Calculated properties

We ran PBEsol on the band of the Cu-S stretch of S bonded to C and two Cu (mixed with the skeletal bend at S bonded to C and two Cu; skeletal bend at CH2 bonded to C and S; one mode per cell) at the reacting site after the step EtSH → SEt* + H* (EtSH dissociates at a bond to H) on bare copper (111) substrate (0.9 nm² supercell) (remark: not checked against measurements; the product may have lower forms) and found that its infrared intensity (per cell, field normal to the surface) is 1.2 km/mol.
When one Ca atom on free-standing monolayer 1H-WS2 with one S vacancy in the upper face is calculated with r²SCAN+rVV10 (remark: not checked against measurements; assumes that the spin changes freely), the barrier to pass through the sheet from where it lands (from above) is 8.76 eV and the barrier to pass through the sheet from where it lands (from below) is 7.33 eV.
We ran transition-state theory on ωB97M-V//r²SCAN+rVV10 on the reaction O-H* + Ru(tmm)(CO)3 → O-Ru(CO)3(tmm·H)* (Ru(tmm)(CO)3 = tricarbonyl(trimethylenemethane)ruthenium) at a full inhibitor layer of trimethoxy(propyl)silane (bound by Si(nPr)(OMe)3 + H* → SiC5H13O2* + CH4O; 1.6 per nm²) on amorphous Ta2O5 with 4.7 OH per nm² (1.27 nm² cell, gas at 10 Pa) (remark: not checked against measurements; a higher saddle may lie on the way; an unconfirmed saddle; one patch of a glass that a learned potential made; the slab has a lower form; with estimated vibrations) and found that its Arrhenius activation energy of the reaction from the adsorbed state (250 °C) is 1.43 eV, its log10 of the rate constant of the reaction from the adsorbed state in s⁻¹ (250 °C) is -0.5, its log10 of the reverse rate constant in s⁻¹ (250 °C) is -0.9 and its log10 of the forward rate per site in s⁻¹, ignoring the reverse reaction (250 °C) is -8.0.
We ran HSE06 on a substitutional hafnium impurity at the tin site in alpha-SnO (remark: a further charge may be stable; this method missed its lab check) and found that its lowest stable charge is 0.00 e.
When CrB-type YSi (space group Cmcm) ((100) top surface, current in that plane and perpendicular to [001], single crystal with fully diffuse surfaces) is calculated with r²SCAN + a Boltzmann size-effect model (remark: not checked against measurements; its bulk resistivity comes from a calculation that missed its lab check), the square-wire resistivity at 295 K (5 nm wide) is 125 μΩ cm, the square-wire resistivity at 295 K (10 nm wide) is 79.0 μΩ cm and the square-wire resistivity at 295 K (20 nm wide) is 56.7 μΩ cm.
When phosphorus at an interstitial site in 3C-SiC (space group #216) is calculated with HSE06 (remark: a lower state may be missing; a charge may not be stable; this method missed its lab check), the transition level above valence band (+2/+1) is 1.21 eV and the transition level below conduction band (+2/+1) is 1.02 eV.
We ran optB88-vdW on rev-vdW-DF2 geometries on an ordered monolayer of the carboxylic acid C11H5F17O2 (R-COOH → RCOO* + ½ H2, R = 1H,1H,2H,2H-perfluorodecyl) on adsorbate-free W(110) surface (3.54 molecules/nm², 1 per cell) (remark: not checked against measurements; a carboxylate has bent over, and binds through its carbon too) and found that its reaction energy per molecule (from the uncoated surface and the gas, negative if favourable) is -3.26 eV.
We ran r²SCAN+rVV10//rev-vdW-DF2 on the (101) IrSi surface (space group #62) (outer planes as cut: Si/Si/Si/Ir2 at depths of 0.0/1.0/1.5/1.7 Å, axes: 5.6 × 3.3 × 6.3 Å) (remark: not checked against measurements) and found that its surface energy (at mid-range chemical potentials) is 2.83 J/m2.
When an O atom (bonded to 2 In and 1 Zn at 2.05 to 2.14 Å) in amorphous In-Zn mixed oxide with a molar In-to-Zn ratio of 1:1 (melt-quench model no. 1, without defects) is calculated with r²SCAN with semicore states (remark: such values missed their lab check; a learned potential made the glass), the quadrupole coupling C_Q of ¹⁷O is 5.10 MHz.
When Ta(NtBu)(NEtMe)3 adsorbed on hydroxylated α-Al2O3(0001), with 15.3 bridging OH per nm² (intact molecule, surface coverage 0.73 nm^-2) is calculated with HSE06-D3//r²SCAN+rVV10 (remark: not checked against measurements), the adsorption energy (negative if bound) is -1.33 eV.
We ran ωB97M-V//ωB97X-D3(BJ) on gaseous Sc(SH)2 (name: bis(sulfanyl)scandium) (remark: not checked against measurements) and found that its vertical ionization energy is 7.16 eV, its adiabatic ionization energy is 6.77 eV, its vertical electron affinity is 1.36 eV, its adiabatic electron affinity is 1.46 eV and its anion vertical detachment energy is 1.47 eV.
We ran PBE0-D3(BJ)//ωB97X-D3(BJ) on the gas-phase dissociative ionization e⁻ + GaH3(py) → GaH2(py) + H⁺ + 2 e⁻ (py: pyridine) (remark: not checked against measurements) and found that its thermochemical threshold energy at 0 K is 16.85 eV.
When one Ta atom on free-standing monolayer 1T-TiS2 with two S vacancies, one in each face and as close as they can be is calculated with RPBE on r²SCAN+rVV10 geometries (remark: the same calculation in r2SCAN+rVV10 missed its lab check; includes a lasting relaxation of the sheet; the empty opening is metastable; a lower state that displaces an atom of the sheet isn't counted), the binding energy (at its deepest site, against the free atom, positive if bound) is 6.39 eV and the energy relative to an adatom on the pristine sheet (at its deepest site) is -0.44 eV.
When the dissociation step [Ru(C3H2O4)(H2O)4]⁺ = [Ru(C3H2O4)(OH)(H2O)3] + H⁺ (aqueous) (ligand, in any protonation state: malonate) is calculated with ωB97M-V/C-PCM//B3LYP-D4 with no outer waters and a literature proton hydration energy (remark: the same calculation in ωB97M-V/SMD missed its lab check), the pKa at 25 °C is -5.1.
We ran optB88-vdW//r²SCAN+rVV10 on the reaction SiMe3(NEt2) → SiMe3* + NEt2* (SiMe3(NEt2) = (diethylamino)trimethylsilane) on bare TiN(100) (1.16 nm² cell) (remark: not checked against measurements) and found that its reaction energy (from the separated reactants to the adsorbed products, with the surface annealed) is -0.24 eV.
When the twin-like I3 (T2) stacking fault on (0001) planes in InN (space group #186) (repeat distance 52 Å) is calculated with HSE06 on r²SCAN geometries, the computed band gap narrowing is 0.072 eV, the valence band edge relative to the perfect crystal's is 0.042 eV, the conduction band edge relative to the perfect crystal's is -0.030 eV and the computed band gap without the fault is 0.679 eV.
When CH3C(CH2)(CH3)N adsorbed on the N-precovered (7.3 nm⁻²), Si-terminated (112) surface of tetragonal MoSi2 (1.24 nm² surface supercell) is calculated with RPBE//rev-vdW-DF2 (remark: the same calculation in rev-vdW-DF2 missed its lab check on clean surfaces; the surface itself rearranges; the layer rearranges into a higher form than its reference, and a lower one may exist; the layer has a lower arrangement that the search missed; may include a further rebuilding of the surface), the formation energy (against CH4(g), NH3(g) and H2(g)) is 3.82 eV and the change in adsorption energy from the clean surface (positive if weaker) is 0.15 eV.
When Rh(hfac)(CO)* dissociation to Rh(CO)* + hfac* on the (211) facet of rhodium (hfac: hexafluoroacetylacetonate) is calculated with harmonic transition-state theory on rev-vdW-DF2 (remark: this method missed its lab check on barriers), the log10 of the forward rate constant in s⁻¹ (200 °C) is 3.7, the log10 of the forward rate constant in s⁻¹ (300 °C) is 5.2, the log10 of the forward rate constant in s⁻¹ (400 °C) is 6.3 and the log10 of the backward rate constant in s⁻¹ (300 °C, per site at unit coverages) is 5.2.
We ran LAK on r²SCAN geometries on Ge (Fd-3m) with Tl on 3.12% of the Ge sites (1.4×10²¹ cm⁻³) (periodic array of neutral dopants, at the undoped r2SCAN lattice, no spin-orbit coupling, conduction band edge taken at L) (remark: the same calculation in HSE06 missed its lab check) and found that its rise of the absorption edge (undoped host with as many holes in rigid bands) is 0.877 eV, its optical effective mass (undoped host with as many holes in rigid bands) is 0.327 m_e and its unscreened plasma energy (undoped host with as many holes in rigid bands) is 2.40 eV.
We ran r²SCAN on r²SCAN+rVV10 geometries on a C atom (bonded to 3 F and C) of intact adsorbed CF3COOH on (2×2)-O_fcc/Ir(111) at θ_O = 0.25 (adsorbed at a surface density of 0.98 × 10¹⁴ per cm²) (remark: at best metastable, as a reacted form is lower; a bond of the surface opens) and found that its Bader charge of C (ground state) is 1.91 e, its Bader charge of C (with the core hole, counting its charge) is 0.94 e and its adsorbate's gain of Bader electrons with the core hole (which overstates the charge transfer) is 0.49.
When an O atom (bonded to 1 In, 1 Ga and 1 Zn; to 1 In, 1 Ga and 2 Zn without the defect; 2.37 Å from the defect) at an O vacancy (charge +2; the missing O was bonded to 2 In and 2 Zn; nearest metals Zn at 2.4 Å, In at 2.4 Å, In at 2.4 Å, Zn at 2.9 Å and Zn at 3.4 Å) in a-InGaZnO (In:Ga:Zn = 1:1:4) is calculated with HSE06 on r²SCAN geometries (remark: such values missed their lab check; a learned potential made the glass), the quadrupole coupling C_Q of ¹⁷O is 5.30 MHz.
When an adatom of Ti on free-standing monolayer 1T-ZrSe2 is calculated with HSE06 (remark: may be a broken-symmetry spin state; such sites, shapes and spins missed their lab check), the net spin moment (charge -2) is 0.0 μB.
We ran DD-PBE0 on a single F-for-O substitution in a low-density model of amorphous InGaZnO4 at 5.24 g/cm³ (relative to half a molecule each of F2 and O2, electron chemical potential at the CBM, O site with original nearest neighbours Ga at 1.86, 1.90 Å and Zn at 2.03, 2.27 Å) (remark: a learned potential made the glass; not checked against measurements; one site in one model) and found that its formation energy (charge +1) is 0.34 eV.
We ran HSE06 on r²SCAN geometries on a Zn atom (bonded to 5 O; 2.46 Å from the defect) at interstitial H (charge +1; as a hydroxyl; nearest metals Ga at 2.3 Å, Zn at 2.5 Å, In at 2.7 Å, Ga at 2.7 Å and Zn at 2.8 Å) in a-InGaZnO (In:Ga:Zn = 2:1:1) (remark: such values missed their lab check; a learned potential made the glass; the sign means little, as η is near 1) and found that its quadrupole coupling C_Q of ⁶⁷Zn is -28.0 MHz.